Relaxed structures from a DFT study of a Si vacancy near the interface of SiO2 on relaxed Si0.75Ge0.25(001)

They can include metastable forms and reference structures, such as a clean host or a free molecule. Learned potentials proposed many of the starting structures, and made any amorphous part.

A periodic cell (Ge24H4O72Si111), relaxed in HSE06:
211
Lattice="10.9898 0 0 0 10.9898 0 0.0872 0.6446 30.3031" pbc="T T T"
H 2.716 8.339 0.053
O 10.591 5.287 0.17
O 10.89 0.369 0.322
O 5.283 9.116 0.439
O 3.508 10.94 0.403
Ge 6.596 1.203 0.56
Ge 1.707 7.315 0.561
Si 4.684 4.712 0.722
Si 6.564 6.258 0.748
Si 0.941 1.529 0.821
Si 9.854 10.188 0.805
Si 9.486 4.37 0.921
Si 5.76 8.226 1.734
Si 2.718 0.401 1.8
Si 2.867 5.701 1.902
Si 0.099 8.5 1.942
Si 5.577 2.908 1.951
Si 8.195 0.204 2.068
Si 10.825 2.967 2.191
Si 8.188 5.66 2.291
Si 4.194 7.111 3.244
Si 1.532 9.827 3.247
Si 4.119 1.614 3.267
Si 1.443 4.334 3.268
Si 9.673 7.159 3.329
Si 6.933 9.656 3.278
Si 9.525 1.552 3.492
Si 6.903 4.157 3.491
Ge 5.471 0.097 4.575
Ge 0.065 0.133 4.683
Si 2.784 2.97 4.673
Ge 0.059 5.714 4.651
Ge 5.478 5.661 4.699
Si 2.849 8.462 4.659
Si 8.325 8.452 4.741
Si 8.266 2.907 4.889
Ge 6.834 1.458 6.086
Ge 1.434 1.572 6.093
Si 4.103 4.308 6.112
Si 9.694 4.341 6.083
Ge 1.451 7.099 6.082
Ge 6.924 7.051 6.1
Si 4.151 9.789 6.092
Si 9.683 9.778 6.13
Si 5.503 2.915 7.432
Si 2.824 0.178 7.484
Si 8.292 0.167 7.457
Si 11.005 2.958 7.45
Si 8.312 5.644 7.461
Si 2.765 5.671 7.496
Si 0.036 8.415 7.512
Si 5.534 8.459 7.473
Si 9.423 1.781 8.746
Si 7.121 4.049 8.727
Si 4.178 1.587 8.843
Si 1.384 4.273 8.836
Si 4.191 7.033 8.796
Si 9.623 7.021 8.849
Si 1.403 9.829 8.823
Si 6.942 9.816 8.828
Ge 5.649 5.531 10.125
Ge 10.902 0.316 10.16
Ge 5.726 0.364 10.232
Si 2.804 2.953 10.183
Ge 10.825 5.46 10.236
Si 2.818 8.431 10.201
Si 8.278 8.439 10.179
Si 9.624 9.809 11.539
Si 4.248 9.856 11.543
Ge 1.427 1.611 11.605
Si 4.176 4.29 11.56
Ge 1.365 6.954 11.552
Ge 6.918 7.037 11.572
Ge 7.322 1.957 11.669
Si 9.342 3.958 11.694
Si 5.508 8.432 12.943
Si 10.974 8.4 12.856
Si 2.869 11.178 12.913
Si 11.009 2.941 13.035
Si 5.597 3.061 12.973
Si 2.792 5.608 12.953
Si 8.247 5.618 12.966
Si 8.381 11.2 12.979
Si 1.393 9.775 14.109
Si 9.668 6.972 14.248
Si 6.982 9.761 14.239
Si 4.289 1.589 14.251
Si 4.073 7.064 14.279
Si 9.696 1.567 14.39
Si 1.448 4.273 14.402
Si 6.846 4.444 14.425
Si 2.64 8.421 15.544
Si 8.292 3.021 15.632
Si 8.347 8.379 15.598
Ge 0.117 11.112 15.641
Ge 5.696 11.171 15.628
Si 2.848 2.82 15.696
Ge 0.072 5.722 15.785
Ge 5.434 5.854 15.809
Ge 3.773 10.139 16.676
Si 2.05 0.815 16.82
Si 10.123 9.323 16.832
Si 7.114 1.582 16.996
Si 0.878 7.688 16.956
Si 4.183 4.241 17.057
Si 6.897 7.276 17.117
Ge 9.759 4.139 17.166
H 10.765 3.076 17.626
O 8.338 0.963 17.926
O 7.559 6.14 18.065
H 3.97 9.737 18.128
Si 5.461 2.637 18.239
O 3.238 5.031 18.181
O 6.344 8.416 18.17
O 9.709 9.76 18.373
O 1.861 0.678 18.481
O 4.332 1.52 18.65
O 1.108 7.57 18.604
Si 8.732 5.424 18.908
Si 8.836 10.93 19.067
O 0.849 5.095 19.325
Si 2.904 1.505 19.404
O 2.212 2.942 19.425
Si 2.34 4.516 19.425
O 9.751 6.58 19.44
O 6.064 3.159 19.647
Si 6.467 9.061 19.649
Si 0.359 6.599 19.661
O 7.488 10.302 19.701
O 9.731 0.693 20.202
O 8.052 4.738 20.216
O 5.009 9.577 20.16
Si 6.609 4.209 20.722
O 6.984 7.977 20.749
O 2.961 4.924 20.846
O 3.178 1.044 20.914
O 5.526 5.398 20.851
O 3.794 7.381 20.88
O 0.746 6.922 21.189
Si 4.103 5.89 21.41
Si 4.201 8.86 21.376
Si 10.295 11.322 21.681
O 2.886 9.657 21.841
O 0.892 0.504 21.92
O 9.984 9.758 21.89
O 6.769 3.435 22.118
Si 2.469 11.205 22.097
Si 6.739 8.03 22.354
O 5.272 8.69 22.599
Si 0.436 6.661 22.748
O 9.515 1.186 22.801
O 6.858 6.544 22.944
O 4.03 5.852 23.017
O 10.928 5.174 23.144
O 10.129 7.517 23.13
O 7.835 8.93 23.099
Si 9.438 8.947 23.16
O 3.008 0.614 23.564
Si 6.377 3.081 23.639
O 1.753 7.004 23.631
O 5.038 2.207 23.741
Si 9.105 1.859 24.208
O 7.536 2.161 24.247
Si 3.094 6.333 24.247
O 9.932 3.207 24.39
Si 10.042 4.795 24.45
Si 7.043 5.872 24.402
O 6.226 4.474 24.456
Si 3.957 1.394 24.617
O 8.6 5.512 24.552
O 9.838 9.562 24.56
O 2.77 5.046 25.146
O 3.89 7.402 25.159
O 3.053 2.466 25.405
O 9.407 0.938 25.489
O 6.48 6.931 25.499
O 4.646 11.427 25.739
O 10.82 5.209 25.796
Si 10.057 10.502 25.809
O 0.664 10.627 26.012
Si 3.155 3.873 26.17
Si 5.126 7.521 26.204
O 5.225 9.062 26.685
O 4.594 4.083 26.869
Si 4.489 10.464 27.046
O 9.388 9.856 27.133
O 2.907 10.244 27.3
O 2.148 3.868 27.404
Si 10.562 5.117 27.377
Si 1.429 10.84 27.416
O 4.872 6.612 27.517
O 9.069 5.633 27.737
O 1.354 1.41 27.759
O 10.703 3.587 27.935
Si 5.131 5.089 28.01
O 6.694 4.708 28.149
O 0.656 6.111 28.07
Si 1.167 2.924 28.239
O 0.616 10.012 28.541
O 5.056 11.083 28.451
Si 10.048 9.534 28.569
Si 7.941 5.425 28.868
O 10.086 7.981 28.947
Si 0.291 6.969 29.396
O 4.424 4.936 29.458
O 7.376 6.805 29.543
H 7.399 2.387 29.634
O 9.233 10.308 29.723
O 1.53 2.995 29.803
O 8.554 4.475 30.045
Si 5.061 11.213 30.092

A periodic cell (Ge24H4O72Si111, net moment 2 μB), relaxed in HSE06:
211
Lattice="10.9898 0 0 0 10.9898 0 0.0872 0.6446 30.3031" pbc="T T T"
H 2.712 8.347 0.062
O 10.598 5.285 0.172
O 10.889 0.369 0.333
O 5.28 9.116 0.447
O 3.503 10.938 0.414
Ge 6.586 1.203 0.564
Ge 1.705 7.322 0.569
Si 4.679 4.715 0.728
Si 0.938 1.533 0.826
Si 6.56 6.26 0.756
Si 9.848 10.19 0.811
Si 9.487 4.377 0.925
Si 5.758 8.228 1.743
Si 2.714 0.405 1.81
Si 2.863 5.704 1.909
Si 5.569 2.906 1.957
Si 0.093 8.503 1.951
Si 8.186 0.206 2.072
Si 10.822 2.972 2.195
Si 8.19 5.667 2.297
Si 4.112 1.615 3.282
Si 1.439 4.339 3.28
Si 4.194 7.11 3.25
Si 9.67 7.166 3.347
Si 6.927 9.659 3.291
Si 1.522 9.835 3.255
Si 9.513 1.56 3.489
Si 6.907 4.154 3.485
Ge 5.471 0.104 4.594
Ge 0.045 0.147 4.685
Si 2.774 2.972 4.69
Ge 5.485 5.65 4.696
Ge 0.051 5.712 4.67
Si 2.845 8.465 4.656
Si 8.32 8.461 4.761
Si 8.261 2.909 4.895
Ge 6.838 1.469 6.109
Ge 1.398 1.585 6.108
Si 4.118 4.302 6.117
Si 9.682 4.335 6.105
Ge 6.927 7.032 6.104
Ge 1.451 7.106 6.083
Si 4.141 9.787 6.093
Si 9.666 9.811 6.148
Si 2.795 0.179 7.468
Si 8.275 0.189 7.509
Si 5.502 2.906 7.466
Si 10.981 2.97 7.502
Si 8.317 5.639 7.495
Si 2.784 5.675 7.479
Si 0.033 8.442 7.498
Si 5.529 8.439 7.455
Si 4.142 1.561 8.831
Si 7.07 4.095 8.785
Si 1.418 4.295 8.823
Si 4.184 7.04 8.799
Si 9.642 7.055 8.835
Si 1.402 9.83 8.828
Si 6.914 9.781 8.816
Si 9.446 1.756 8.851
Ge 10.929 0.292 10.199
Si 2.804 2.952 10.176
Ge 5.62 5.56 10.153
Ge 10.983 5.618 10.203
Si 2.818 8.436 10.198
Si 8.278 8.44 10.171
Ge 5.574 11.202 10.203
Ge 7.066 1.677 11.518
Si 9.622 9.791 11.544
Ge 1.449 1.612 11.615
Si 9.638 4.224 11.609
Si 4.167 4.281 11.563
Ge 1.438 7.021 11.575
Ge 6.927 7.045 11.575
Si 4.19 9.792 11.566
Si 5.595 3.007 12.916
Si 8.295 5.632 12.924
Si 10.981 8.404 12.867
Si 2.869 11.173 12.927
Si 8.339 11.179 12.938
Si 0.059 2.978 13.014
Si 2.806 5.609 12.962
Si 5.512 8.418 12.954
Si 1.389 9.781 14.12
Si 6.984 9.748 14.249
Si 4.288 1.59 14.254
Si 9.671 1.593 14.313
Si 6.886 4.402 14.343
Si 4.091 7.05 14.291
Si 9.672 6.983 14.257
Si 1.469 4.279 14.419
Si 2.648 8.418 15.543
Si 8.3 3.014 15.61
Si 8.354 8.383 15.612
Ge 0.095 11.144 15.608
Ge 5.697 11.17 15.627
Si 2.861 2.826 15.706
Ge 0.077 5.729 15.786
Ge 5.483 5.814 15.768
Ge 3.764 10.148 16.671
Si 2.036 0.827 16.806
Si 10.131 9.347 16.82
Si 7.123 1.581 16.987
Si 0.881 7.703 16.952
Si 4.217 4.234 17.051
Si 6.911 7.253 17.112
Ge 9.766 4.133 17.151
H 10.776 3.068 17.601
O 8.35 0.968 17.918
O 7.563 6.122 18.073
H 3.956 9.747 18.124
Si 5.473 2.626 18.242
O 3.283 5.059 18.164
O 6.334 8.387 18.162
O 9.733 9.774 18.369
O 1.858 0.689 18.469
O 4.349 1.498 18.642
O 1.101 7.588 18.603
Si 8.741 5.403 18.905
Si 8.842 10.931 19.059
O 0.88 5.104 19.29
Si 2.915 1.508 19.386
O 2.253 2.958 19.377
Si 2.374 4.532 19.396
O 9.76 6.558 19.439
Si 0.37 6.594 19.65
Si 6.468 9.048 19.634
O 6.064 3.145 19.657
O 7.492 10.288 19.672
O 5.014 9.574 20.148
O 9.722 0.695 20.206
O 8.062 4.718 20.215
Si 6.616 4.201 20.724
O 6.987 7.976 20.745
O 2.977 4.926 20.83
O 3.17 1.062 20.905
O 5.539 5.396 20.853
O 3.803 7.383 20.881
O 0.755 6.902 21.182
Si 4.113 5.89 21.406
Si 4.206 8.866 21.368
Si 10.294 11.327 21.682
O 2.892 9.668 21.826
O 0.891 0.513 21.919
O 9.994 9.761 21.894
O 6.776 3.433 22.124
Si 2.469 11.215 22.087
Si 6.742 8.037 22.349
O 5.277 8.702 22.593
Si 0.437 6.65 22.741
O 9.51 1.188 22.802
O 6.856 6.553 22.947
O 4.029 5.846 23.013
O 10.927 5.165 23.146
O 10.126 7.508 23.11
O 7.84 8.935 23.093
Si 9.444 8.942 23.157
O 3.01 0.619 23.556
Si 6.377 3.084 23.644
O 1.75 6.997 23.627
O 5.038 2.208 23.745
Si 9.103 1.857 24.212
Si 3.094 6.33 24.243
O 7.536 2.168 24.258
O 9.936 3.201 24.405
Si 7.041 5.875 24.402
O 6.22 4.479 24.456
Si 10.041 4.791 24.453
O 8.597 5.507 24.548
Si 3.955 1.394 24.617
O 9.848 9.54 24.564
O 2.772 5.045 25.148
O 3.892 7.401 25.151
O 3.052 2.466 25.407
O 9.399 0.922 25.484
O 6.481 6.933 25.503
O 4.642 11.427 25.74
O 10.815 5.214 25.799
Si 10.055 10.49 25.808
O 0.66 10.626 26.014
Si 3.154 3.872 26.173
Si 5.123 7.52 26.202
O 5.218 9.062 26.687
O 4.593 4.08 26.876
Si 4.483 10.464 27.047
O 9.386 9.849 27.135
O 2.901 10.247 27.303
O 2.145 3.869 27.406
Si 10.559 5.124 27.381
Si 1.423 10.843 27.418
O 4.866 6.611 27.514
O 9.066 5.64 27.744
O 1.345 1.413 27.76
O 10.7 3.595 27.941
Si 5.129 5.09 28.013
O 0.655 6.121 28.07
Si 1.162 2.927 28.242
O 6.692 4.713 28.154
O 0.612 10.014 28.544
O 5.048 11.079 28.456
Si 10.044 9.536 28.573
Si 7.937 5.431 28.874
O 10.083 7.984 28.96
Si 0.292 6.974 29.401
O 4.423 4.942 29.463
H 7.389 2.391 29.64
O 7.371 6.809 29.55
O 9.23 10.314 29.726
O 1.527 2.994 29.806
O 8.551 4.483 30.053
Si 5.055 11.211 30.097

A periodic cell (Ge24H4O72Si111, charge -1, net moment 1 μB), relaxed in HSE06:
211
Lattice="10.9898 0 0 0 10.9898 0 0.0872 0.6446 30.3031" pbc="T T T"
H 2.709 8.337 0.041
O 10.587 5.282 0.157
O 10.886 0.375 0.317
O 5.28 9.11 0.439
O 3.502 10.936 0.406
Ge 6.59 1.203 0.567
Ge 1.706 7.317 0.568
Si 4.686 4.714 0.728
Si 0.939 1.53 0.827
Si 6.564 6.259 0.754
Si 9.852 10.193 0.81
Si 9.486 4.372 0.927
Si 5.759 8.225 1.742
Si 2.713 0.399 1.808
Si 2.869 5.703 1.906
Si 0.097 8.506 1.947
Si 5.57 2.906 1.958
Si 8.191 0.203 2.074
Si 10.827 2.971 2.196
Si 8.191 5.664 2.295
Si 4.111 1.612 3.276
Si 1.448 4.338 3.277
Si 4.196 7.111 3.252
Si 9.672 7.168 3.339
Si 6.929 9.653 3.286
Si 1.527 9.831 3.257
Si 9.521 1.556 3.493
Si 6.904 4.156 3.49
Ge 5.462 11.082 4.582
Ge 0.055 0.141 4.691
Si 2.781 2.971 4.689
Ge 0.064 5.723 4.656
Ge 5.483 5.656 4.705
Si 2.846 8.463 4.664
Si 8.322 8.456 4.758
Si 8.263 2.908 4.893
Ge 6.827 1.456 6.086
Ge 1.416 1.581 6.109
Si 4.114 4.302 6.126
Si 9.697 4.348 6.081
Ge 6.928 7.04 6.114
Ge 1.453 7.106 6.095
Si 4.143 9.785 6.105
Si 9.671 9.798 6.148
Si 2.808 0.182 7.487
Si 8.278 0.188 7.483
Si 5.513 2.904 7.453
Si 10.988 2.972 7.469
Si 8.321 5.634 7.476
Si 2.776 5.671 7.499
Si 0.03 8.431 7.516
Si 5.534 8.449 7.476
Si 7.194 3.977 8.744
Si 4.172 1.565 8.849
Si 9.342 1.869 8.775
Si 1.389 4.291 8.839
Si 4.206 7.019 8.812
Si 1.383 9.85 8.84
Si 6.918 9.813 8.834
Si 9.638 7.028 8.851
Ge 5.681 5.496 10.132
Ge 10.861 0.354 10.17
Si 2.803 2.953 10.175
Si 2.818 8.435 10.206
Si 8.275 8.44 10.17
Ge 5.673 0.312 10.264
Ge 10.881 5.519 10.256
Ge 7.274 1.904 11.533
Ge 1.395 6.987 11.55
Si 4.219 9.828 11.543
Si 9.601 9.819 11.541
Ge 1.42 1.624 11.608
Si 9.423 4.023 11.593
Si 4.184 4.27 11.563
Ge 6.931 7.027 11.573
Si 10.97 8.411 12.846
Si 5.603 2.998 12.938
Si 2.799 5.607 12.946
Si 8.293 5.608 12.934
Si 5.506 8.42 12.939
Si 2.858 11.176 12.909
Si 8.314 11.204 12.948
Si 11.005 2.984 13.011
Si 1.383 9.781 14.105
Si 9.661 6.983 14.242
Si 6.98 9.748 14.243
Si 4.274 1.595 14.252
Si 9.674 1.577 14.332
Si 4.079 7.055 14.276
Si 1.452 4.271 14.4
Si 6.859 4.418 14.365
Si 2.638 8.42 15.532
Si 8.287 3.013 15.607
Si 8.345 8.376 15.605
Ge 0.096 11.132 15.616
Ge 5.682 11.164 15.621
Si 2.84 2.821 15.703
Ge 0.073 5.731 15.77
Ge 5.457 5.83 15.78
Ge 3.755 10.142 16.672
Si 2.03 0.821 16.813
Si 10.123 9.336 16.817
Si 0.874 7.696 16.943
Si 7.111 1.577 16.979
Si 4.195 4.236 17.046
Ge 9.754 4.141 17.137
Si 6.9 7.259 17.111
H 10.762 3.085 17.614
O 8.331 0.967 17.927
O 7.543 6.134 18.091
H 3.94 9.733 18.125
Si 5.465 2.632 18.228
O 3.264 5.036 18.185
O 6.335 8.402 18.168
O 9.723 9.768 18.37
O 1.852 0.685 18.482
O 1.101 7.578 18.599
O 4.338 1.513 18.653
Si 8.735 5.409 18.896
Si 8.838 10.929 19.055
O 0.864 5.098 19.321
Si 2.906 1.504 19.394
O 2.226 2.947 19.43
Si 2.356 4.52 19.416
O 9.751 6.564 19.444
O 6.063 3.148 19.647
Si 0.361 6.598 19.648
Si 6.469 9.054 19.637
O 7.497 10.289 19.697
O 9.727 0.692 20.203
O 8.064 4.721 20.215
O 5.017 9.579 20.163
Si 6.617 4.199 20.711
O 6.983 7.975 20.748
O 2.967 4.928 20.848
O 3.174 1.044 20.911
O 5.537 5.392 20.855
O 3.806 7.381 20.887
O 0.745 6.922 21.182
Si 4.113 5.886 21.407
Si 4.209 8.863 21.375
Si 10.295 11.318 21.675
O 2.893 9.657 21.845
O 0.891 0.5 21.928
O 9.991 9.752 21.887
O 6.775 3.429 22.116
Si 2.47 11.206 22.092
Si 6.742 8.032 22.349
O 5.278 8.695 22.603
Si 0.441 6.659 22.739
O 9.511 1.174 22.801
O 6.86 6.547 22.945
O 4.04 5.846 23.017
O 10.931 5.173 23.142
O 10.137 7.515 23.137
O 7.841 8.927 23.099
Si 9.445 8.945 23.158
O 3.009 0.615 23.562
Si 6.38 3.08 23.634
O 1.758 6.999 23.623
O 5.039 2.207 23.741
Si 9.105 1.857 24.204
O 7.536 2.159 24.249
Si 3.099 6.33 24.241
O 9.931 3.206 24.378
Si 10.044 4.795 24.447
Si 7.044 5.872 24.399
O 6.23 4.473 24.453
O 8.602 5.512 24.55
Si 3.958 1.394 24.616
O 9.841 9.565 24.558
O 2.772 5.046 25.146
O 3.892 7.4 25.155
O 3.057 2.468 25.405
O 9.41 0.942 25.489
O 6.481 6.929 25.5
O 4.649 11.429 25.74
O 10.818 5.202 25.796
Si 10.059 10.504 25.808
O 0.665 10.63 26.008
Si 3.158 3.874 26.172
Si 5.126 7.52 26.202
O 5.225 9.063 26.681
O 4.598 4.086 26.87
Si 4.489 10.464 27.048
O 9.391 9.859 27.131
O 2.906 10.242 27.292
O 2.151 3.869 27.406
Si 10.562 5.118 27.38
Si 1.43 10.843 27.414
O 4.871 6.613 27.515
O 9.069 5.63 27.739
O 1.359 1.414 27.753
O 10.707 3.587 27.936
Si 5.134 5.091 28.014
O 6.697 4.712 28.146
O 0.658 6.116 28.064
Si 1.171 2.925 28.244
O 0.617 10.017 28.537
O 5.05 11.079 28.454
Si 10.05 9.538 28.571
Si 7.942 5.426 28.874
O 10.091 7.983 28.939
Si 0.295 6.971 29.397
O 4.426 4.939 29.459
O 7.376 6.806 29.543
H 7.384 2.382 29.632
O 9.235 10.311 29.721
O 1.535 2.991 29.805
O 8.552 4.474 30.049
Si 5.058 11.21 30.101

A periodic cell (Ge24H4O72Si111, charge -1, net moment 1 μB), relaxed in HSE06:
211
Lattice="10.9898 0 0 0 10.9898 0 0.0872 0.6446 30.3031" pbc="T T T"
H 2.678 8.372 0.106
O 10.572 5.302 0.188
O 10.877 0.386 0.351
O 5.272 9.131 0.466
O 3.475 10.941 0.462
Ge 6.537 1.236 0.608
Ge 1.67 7.353 0.628
Si 4.659 4.741 0.765
Si 6.543 6.283 0.799
Si 9.824 10.222 0.848
Si 0.923 1.552 0.852
Si 9.465 4.408 0.968
Si 5.742 8.254 1.779
Si 2.688 0.428 1.86
Si 2.835 5.722 1.944
Si 5.52 2.932 2.019
Si 0.057 8.539 2.01
Si 8.161 0.248 2.097
Si 10.799 2.99 2.219
Si 8.175 5.702 2.346
Si 1.406 4.354 3.317
Si 4.171 7.136 3.27
Si 6.911 9.7 3.321
Si 1.481 9.879 3.318
Si 4.062 1.64 3.358
Si 9.639 7.213 3.424
Si 9.492 1.587 3.53
Si 6.896 4.168 3.523
Ge 5.471 0.142 4.644
Ge 0.021 5.719 4.714
Ge 5.466 5.672 4.704
Si 2.823 8.493 4.675
Ge 10.989 0.185 4.769
Si 2.679 2.979 4.773
Si 8.308 8.561 4.832
Si 8.248 2.929 4.949
Si 4.081 4.322 6.11
Ge 1.424 7.135 6.092
Ge 6.901 7.091 6.086
Si 4.115 9.822 6.107
Ge 6.862 1.471 6.197
Si 9.672 4.337 6.182
Ge 1.249 1.646 6.271
Si 9.599 9.942 6.3
Si 5.468 2.941 7.44
Si 2.765 0.203 7.479
Si 2.776 5.705 7.469
Si 8.283 5.711 7.454
Si 5.504 8.459 7.45
Si 11.005 8.475 7.501
Si 8.301 0.379 7.794
Si 10.789 2.994 7.781
Si 7.046 4.157 8.714
Si 4.147 1.564 8.823
Si 1.432 4.319 8.806
Si 4.209 7.021 8.787
Si 9.649 7.061 8.824
Si 1.466 9.766 8.832
Si 6.911 9.777 8.795
Si 8.722 2.591 9.561
Ge 5.621 5.561 10.121
Si 2.812 2.953 10.154
Ge 0.04 5.649 10.187
Si 2.867 8.386 10.185
Si 8.277 8.429 10.151
Ge 0.059 11.147 10.199
Ge 5.552 11.153 10.184
Ge 7.167 1.587 11.36
Si 9.668 4.082 11.371
Si 4.21 4.243 11.533
Ge 6.961 7.002 11.549
Si 9.658 9.733 11.527
Ge 1.497 1.569 11.588
Ge 1.482 7.002 11.573
Si 4.21 9.746 11.561
Si 5.685 2.933 12.809
Si 8.356 5.514 12.796
Si 0.069 2.94 12.926
Si 2.846 5.562 12.938
Si 5.549 8.372 12.935
Si 11.011 8.356 12.863
Si 2.904 11.129 12.92
Si 8.365 11.13 12.888
Si 1.411 9.745 14.109
Si 4.36 1.553 14.195
Si 9.694 6.881 14.191
Si 7.026 9.703 14.217
Si 9.702 1.552 14.255
Si 6.938 4.341 14.261
Si 4.123 7.007 14.264
Si 1.482 4.224 14.357
Si 2.682 8.374 15.522
Si 2.9 2.78 15.635
Si 8.336 2.966 15.56
Si 8.393 8.308 15.555
Ge 0.118 11.117 15.586
Ge 5.742 11.129 15.6
Ge 0.109 5.676 15.749
Ge 5.535 5.758 15.705
Ge 3.801 10.11 16.636
Si 2.074 0.79 16.768
Si 10.16 9.299 16.773
Si 0.911 7.656 16.922
Si 7.165 1.547 16.957
Si 4.247 4.191 16.984
Ge 9.794 4.081 17.111
Si 6.946 7.203 17.07
H 10.791 3.015 17.588
O 8.385 0.945 17.909
O 7.588 6.079 18.049
O 3.33 5.029 18.111
O 6.366 8.335 18.132
H 3.989 9.716 18.092
Si 5.504 2.6 18.192
O 9.745 9.72 18.326
O 1.907 0.662 18.441
O 4.404 1.45 18.608
O 1.116 7.544 18.582
Si 8.764 5.346 18.869
Si 8.873 10.884 19.026
Si 2.971 1.475 19.349
O 2.321 2.93 19.342
Si 2.426 4.504 19.346
O 0.923 5.055 19.251
O 9.786 6.493 19.418
O 6.038 3.161 19.619
Si 0.395 6.537 19.62
Si 6.494 9.006 19.598
O 7.521 10.243 19.643
O 5.042 9.541 20.115
O 9.755 0.631 20.186
O 8.076 4.675 20.188
Si 6.617 4.193 20.69
O 7.009 7.946 20.726
O 3.017 4.909 20.784
O 5.569 5.413 20.846
O 3.228 1.048 20.878
O 3.806 7.377 20.878
O 0.769 6.826 21.164
Si 4.231 8.859 21.346
Si 4.13 5.882 21.387
Si 10.338 11.334 21.671
O 2.926 9.671 21.814
O 0.938 0.537 21.879
O 10.067 9.78 21.967
O 6.751 3.423 22.094
Si 2.511 11.223 22.065
Si 6.768 8.03 22.328
O 5.304 8.698 22.569
Si 0.44 6.61 22.724
O 9.565 1.246 22.761
O 4.028 5.826 22.995
O 6.878 6.559 22.955
O 10.126 7.477 23.062
O 7.866 8.944 23.055
O 10.928 5.137 23.176
Si 9.468 8.918 23.172
O 3.029 0.625 23.544
Si 6.382 3.086 23.622
O 1.75 6.975 23.611
O 5.049 2.207 23.757
Si 9.12 1.857 24.187
O 7.555 2.171 24.209
Si 3.1 6.318 24.228
O 6.23 4.478 24.442
Si 7.045 5.878 24.409
O 9.941 3.194 24.474
Si 10.044 4.787 24.493
Si 3.961 1.395 24.625
O 8.601 5.506 24.569
O 9.833 9.424 24.629
O 2.786 5.042 25.15
O 3.894 7.4 25.128
O 9.372 0.862 25.418
O 3.057 2.468 25.412
O 6.472 6.932 25.508
O 10.809 5.235 25.835
Si 10.033 10.452 25.817
O 4.637 11.427 25.754
O 0.635 10.618 26.018
Si 3.154 3.872 26.187
Si 5.108 7.521 26.202
O 5.191 9.063 26.693
O 4.585 4.078 26.904
Si 4.463 10.469 27.068
O 9.36 9.874 27.167
O 2.877 10.261 27.298
O 2.129 3.874 27.406
Si 10.55 5.152 27.421
Si 1.398 10.855 27.422
O 4.839 6.611 27.508
O 1.313 1.43 27.744
O 9.056 5.662 27.78
O 10.69 3.619 27.97
Si 5.117 5.102 28.038
O 0.647 6.15 28.104
O 6.685 4.743 28.167
Si 1.149 2.938 28.257
O 5.01 11.082 28.483
Si 10.025 9.561 28.606
O 0.593 10.037 28.556
Si 7.921 5.458 28.911
O 10.066 8.008 28.98
Si 0.276 7.003 29.439
O 4.418 4.965 29.488
O 7.346 6.834 29.582
H 7.309 2.447 29.674
O 1.527 2.988 29.815
O 9.214 10.339 29.755
O 8.524 4.513 30.094
Si 5.025 11.227 30.133
